Computed values

With r²SCAN, we obtain for an O atom (bonded to 4 In; 3.57 Å from the defect) at an O vacancy (charge +2; the missing O was bonded to 4 In; nearest metals In at 2.3 Å, In at 2.3 Å, In at 2.5 Å, In at 3.0 Å and In at 3.2 Å) in amorphous In-Ga mixed oxide with a molar In-to-Ga ratio of 3:1 (remark: not checked against measurements; a learned potential made the glass; includes a lasting rearrangement of the glass; without the cell's charged background, about 0.2 eV higher per unit of positive charge; with the core hole its sign may differ) an initial-state oxygen 1s core-electron binding energy minus its mean value in the film without defects of 0.32 eV and an O 1s BE shift (initial state only, same atom, defective minus pristine) of 0.18 eV.
Calculations on an O atom (bonded to 1 In and 2 Ga; 3.91 Å from the defect) at interstitial H (charge -1; as H on metal; nearest metals Ga at 1.5 Å, Ga at 2.2 Å, Ga at 2.8 Å, Ga at 3.1 Å and Ga at 3.7 Å) in amorphous In-Ga oxide (In:Ga = 1:2) with r²SCAN (remark: not checked against measurements; a learned potential made the glass; usually not the lowest form at this charge; includes a lasting rearrangement of the glass; without the cell's charged background, about 0.2 eV higher per unit of positive charge; with the core hole its sign may differ) yield an initial-state oxygen 1s core-electron binding energy minus its mean value in the film without defects of -0.15 eV and an O 1s BE shift (initial state only, same atom, defective minus pristine) of -0.35 eV.
Calculations on an O atom (bonded to 3 Ga; to 1 In and 3 Ga without the defect; 3.65 Å from the defect) at interstitial H (charge -1; as H on metal; nearest metals Zn at 1.6 Å, In at 2.1 Å, Zn at 2.1 Å, Ga at 3.0 Å and In at 3.2 Å) in InGaZnO4 in a low-density amorphous state at 4.75 g/cm³ with r²SCAN (remark: not checked against measurements; a learned potential made the glass; usually not the lowest form at this charge; without the cell's charged background, about 0.2 eV higher per unit of positive charge; with the core hole its sign may differ) yield an initial-state oxygen 1s core-electron binding energy minus its mean value in the film without defects of 0.45 eV and an O 1s BE shift (initial state only, same atom, defective minus pristine) of -0.33 eV.
With r²SCAN, we obtain for an O atom (bonded to 1 In and 2 Ga; 2.63 Å from the defect) at an O vacancy holding one H (charge +1; as H on metal; the missing O was bonded to 1 In and 3 Ga; nearest metals Ga at 1.8 Å, In at 2.0 Å, Ga at 2.5 Å, Ga at 2.7 Å and Ga at 3.0 Å) in amorphous In-Ga mixed oxide with a molar In-to-Ga ratio of 1:1 (remark: not checked against measurements; a learned potential made the glass; without the cell's charged background, about 0.2 eV higher per unit of positive charge; with the core hole its sign may differ) an initial-state oxygen 1s core-electron binding energy minus its mean value in the film without defects of 0.41 eV and an O 1s BE shift (initial state only, same atom, defective minus pristine) of 0.11 eV.
With r²SCAN, we obtain for an O atom (bonded to 4 In; 2.77 Å from the defect) at interstitial H (charge +1; as a hydroxyl; nearest metals In at 2.6 Å, In at 2.7 Å, In at 2.8 Å, In at 2.9 Å and In at 3.1 Å) in In2O3 in the amorphous state (remark: not checked against measurements; a learned potential made the glass; without the cell's charged background, about 0.2 eV higher per unit of positive charge; with the core hole its sign may differ) an initial-state oxygen 1s core-electron binding energy minus its mean value in the film without defects of 0.55 eV and an O 1s BE shift (initial state only, same atom, defective minus pristine) of 0.08 eV.
Calculations on an O atom (bonded to 2 In and 1 Ga; 3.10 Å from the defect) at an O vacancy (charge 0; the missing O was bonded to 2 In, 1 Ga and 1 Zn; nearest metals In at 1.9 Å, In at 2.2 Å, Ga at 2.4 Å, Zn at 3.0 Å and Zn at 3.4 Å) in amorphous In-Ga-Zn-O (In:Ga:Zn = 2:1:3) with r²SCAN (remark: not checked against measurements; a learned potential made the glass; includes a lasting rearrangement of the glass; with the core hole its sign may differ) yield an initial-state oxygen 1s core-electron binding energy minus its mean value in the film without defects of 0.23 eV and an O 1s BE shift (initial state only, same atom, defective minus pristine) of 0.18 eV.
With r²SCAN, we obtain for an O atom (bonded to 3 In and 1 Zn; 3.35 Å from the defect) at interstitial H (charge +1; as a hydroxyl; nearest metals Zn at 2.4 Å, Zn at 2.6 Å, In at 2.6 Å, In at 2.8 Å and In at 3.0 Å) in amorphous In-Zn oxide (In:Zn = 1:1) (remark: not checked against measurements; a learned potential made the glass; without the cell's charged background, about 0.2 eV higher per unit of positive charge; with the core hole its sign may differ) an initial-state oxygen 1s core-electron binding energy minus its mean value in the film without defects of 0.29 eV and an O 1s BE shift (initial state only, same atom, defective minus pristine) of 0.04 eV.
Calculations on an O atom (neighbours Ga at 1.86 Å (which has 4 O), Ga at 1.88 Å (4 O), Zn at 1.95 Å (4 O); 2.41 Å from the defect) at an O vacancy holding one H (charge +1; as H on metal; the missing O was bonded to 2 In, 1 Ga and 1 Zn; nearest metals In at 2.1 Å, In at 2.2 Å, Ga at 2.2 Å, Zn at 2.6 Å and Zn at 3.6 Å) in amorphous In-Ga-Zn-O (In:Ga:Zn = 1:3:2) with r²SCAN (remark: not checked against measurements; a learned potential made the glass; without the cell's charged background, about 0.2 eV higher per unit of positive charge; with the core hole its sign may differ) yield an initial-state oxygen 1s core-electron binding energy minus its mean value in the film without defects of 0.30 eV and an O 1s BE shift (initial state only, same atom, defective minus pristine) of 0.57 eV.
With r²SCAN, we obtain for an O atom (bonded to 5 In; to 4 In without the defect; 2.43 Å from the defect) at an O vacancy (charge +2; the missing O was bonded to 3 In; nearest metals In at 1.7 Å, In at 2.3 Å, In at 2.4 Å, In at 3.1 Å and In at 3.3 Å) in amorphous In-Ga-Zn oxide (In:Ga:Zn = 10:1:1) (remark: not checked against measurements; a learned potential made the glass; includes a lasting rearrangement of the glass; without the cell's charged background, about 0.2 eV higher per unit of positive charge; with the core hole its sign may differ) an initial-state oxygen 1s core-electron binding energy minus its mean value in the film without defects of 0.15 eV and an O 1s BE shift (initial state only, same atom, defective minus pristine) of 0.00 eV.
With r²SCAN, we obtain for an O atom (bonded to 2 In and 1 Ga; 2.90 Å from the defect) at an O vacancy (charge 0; the missing O was bonded to 3 In and 1 Ga; nearest metals Ga at 1.6 Å, In at 1.8 Å, In at 2.4 Å, In at 2.7 Å and In at 3.4 Å) in amorphous In-Ga-Zn-O (In:Ga:Zn = 3:1:1) (remark: not checked against measurements; a learned potential made the glass; with the core hole its sign may differ) an initial-state oxygen 1s core-electron binding energy minus its mean value in the film without defects of -0.14 eV and an O 1s BE shift (initial state only, same atom, defective minus pristine) of -0.06 eV.
With r²SCAN, we obtain for an O atom (bonded to 4 In; 2.95 Å from the defect) at interstitial H (charge +1; as a hydroxyl; nearest metals In at 2.6 Å, In at 2.7 Å, In at 2.9 Å, In at 3.0 Å and In at 3.2 Å) in amorphous In-Zn mixed oxide with a molar In-to-Zn ratio of 5:1 (remark: not checked against measurements; a learned potential made the glass; without the cell's charged background, about 0.2 eV higher per unit of positive charge; with the core hole its sign may differ) an initial-state oxygen 1s core-electron binding energy minus its mean value in the film without defects of -0.04 eV and an O 1s BE shift (initial state only, same atom, defective minus pristine) of 0.14 eV.
Calculations on an O atom (bonded to 1 In and 3 Zn; 3.70 Å from the defect) at an O vacancy (charge +2; the missing O was bonded to 1 In and 3 Zn; nearest metals In at 1.6 Å, Zn at 2.5 Å, Zn at 2.5 Å, Zn at 2.7 Å and Ga at 3.0 Å) in amorphous In-Ga-Zn-O (In:Ga:Zn = 1:1:4) with r²SCAN (remark: not checked against measurements; a learned potential made the glass; without the cell's charged background, about 0.2 eV higher per unit of positive charge; with the core hole its sign may differ) yield an initial-state oxygen 1s core-electron binding energy minus its mean value in the film without defects of -0.30 eV and an O 1s BE shift (initial state only, same atom, defective minus pristine) of 0.09 eV.
Calculations on an O atom (bonded to 1 In and 3 Zn; to 2 In and 3 Zn without the defect; 3.25 Å from the defect) at an O vacancy (charge +2; the missing O was bonded to 1 In and 3 Zn; nearest metals Zn at 2.0 Å, Zn at 2.0 Å, Zn at 2.3 Å, In at 2.7 Å and In at 3.3 Å) in amorphous In-Zn mixed oxide with a molar In-to-Zn ratio of 2:1 with r²SCAN (remark: not checked against measurements; a learned potential made the glass; without the cell's charged background, about 0.2 eV higher per unit of positive charge; with the core hole its sign may differ) yield an initial-state oxygen 1s core-electron binding energy minus its mean value in the film without defects of 0.29 eV and an O 1s BE shift (initial state only, same atom, defective minus pristine) of -0.06 eV.
Calculations on an O atom (of a hydroxyl; neighbours Zn at 1.99 Å (which has 5 O), In at 2.21 Å (6 O), In at 2.45 Å (6 O); H at 0.967 Å; 0.97 Å from the defect) at interstitial H (charge +1; as a hydroxyl; nearest metals Zn at 2.5 Å, Ga at 2.5 Å, In at 2.6 Å, In at 2.8 Å and In at 2.9 Å) in amorphous In-Ga-Zn-O (In:Ga:Zn = 3:1:2) with r²SCAN (remark: not checked against measurements; a learned potential made the glass; without the cell's charged background, about 0.2 eV higher per unit of positive charge; with the core hole its sign may differ) yield an initial-state oxygen 1s core-electron binding energy minus its mean value in the film without defects of 0.80 eV and an O 1s BE shift (initial state only, same atom, defective minus pristine) of 1.54 eV.
With r²SCAN, we obtain for an O atom (bonded to 4 Zn; to 5 Zn without the defect; 3.94 Å from the defect) at an O vacancy holding one H (charge -1; as H on metal; the missing O was bonded to 4 Zn; nearest metals Zn at 1.8 Å, Zn at 1.8 Å, Zn at 2.2 Å, Zn at 2.7 Å and Zn at 3.3 Å) in amorphous Ga-Zn mixed oxide with a molar Ga-to-Zn ratio of 1:5 (remark: not checked against measurements; a learned potential made the glass; metals trap two of the electrons, and in HSE06 such forms are almost never as stable as charge +1; without the cell's charged background, about 0.2 eV higher per unit of positive charge; with the core hole its sign may differ) an initial-state oxygen 1s core-electron binding energy minus its mean value in the film without defects of -0.51 eV and an O 1s BE shift (initial state only, same atom, defective minus pristine) of -0.10 eV.
With r²SCAN, we obtain for an O atom (bonded to 1 In and 2 Ga; 3.80 Å from the defect) at an O vacancy holding one H (charge -1; as H on metal; the missing O was bonded to 1 In, 1 Ga and 1 Zn; nearest metals In at 2.2 Å, In at 2.6 Å, Ga at 3.3 Å, Zn at 3.6 Å and Ga at 3.8 Å) in amorphous In-Ga-Zn-O (In:Ga:Zn = 2:1:1) (remark: not checked against measurements; a learned potential made the glass; it may ionize in a larger cell; metals trap two of the electrons, and in HSE06 such forms are almost never as stable as charge +1; includes a lasting rearrangement of the glass; without the cell's charged background, about 0.2 eV higher per unit of positive charge; with the core hole its sign may differ) an initial-state oxygen 1s core-electron binding energy minus its mean value in the film without defects of 0.45 eV and an O 1s BE shift (initial state only, same atom, defective minus pristine) of -0.14 eV.